Simulation summary

| formula | space group | case | theory | result |
|---|---|---|---|---|
| TaMo5 | Cmmm | - | DFT (r2SCAN) | DOS near E_F (about ±0.2 eV) 0.478 states/eV per atom |
| InGa3Sb2As2 | R3m | - | optB86b-vdW | DOS near E_F (about ±0.2 eV) 0.035 states/eV per atom |
| W2IrNi | Pmm2 | +3% uniaxial strain along [100], other dimensions held | HSE12s | DOS near E_F (about ±0.2 eV) 0.508 states/eV per atom; average v_F 5.168 10⁵ m/s; strain energy 21.28 meV atom⁻¹; uniaxial stress (+ tensile, − compressive) 15.65 GPa |
| Eu4Sb2O | I4/mmm | - | WC | DOS near E_F (about ±0.2 eV) 0.933 states/eV per atom; spin polarization near E_F 98.42 %; maximum site-projected spin moment 6.763 μB |
| Ta4CP2N | P-3m1 | - | rev-vdW-DF2 | DOS near E_F (about ±0.2 eV) 0.437 states/eV per atom |
| VWSe2Te2 | P3m1 | - | DFT (LDA) | DOS near E_F (about ±0.2 eV) 0.381 states/eV per atom; spin polarization near E_F -16.95 %; maximum site-projected spin moment 0.659 μB |
| Ti6In2N | P-3m1 | using the Ti6Al2N cell parameters | WC | DOS near E_F (about ±0.2 eV) 1.145 states/eV per atom |
| Y4AgAl3 | Pmmm | using the Sc4AgAl3 cell parameters | DFT (LDA) | DOS near E_F (about ±0.2 eV) 0.602 states/eV per atom |